{"compound": "ZrCl4 adsorbed on 4H-SiC(0001), with one H on each top Si atom", "system": "coverage 1.02 per nm², intact", "method": "r2SCAN+rVV10", "shortest nonbonded distance from adsorbate Zr to surface H [Å]": 3.37, "largest change in Zr-Cl bond length on adsorption [Å]": 0.002}
{"compound": "ZrCp(NMe2)3 adsorbed on α-cristobalite SiO2(101) with 2.4 OSiMe3 and 2.4 OH per nm²", "system": "coverage 0.61 × 10¹⁴ cm⁻², molecular state", "method": "r2SCAN+rVV10", "remark": "distant slab atoms move, so it may depend on the cell's size; one of several forms of this termination", "shortest nonbonded distance from adsorbate Zr to surface H [Å]": 3.46, "largest change in Zr-C bond length on adsorption [Å]": -0.052, "largest change in Zr-N bond length on adsorption [Å]": 0.031}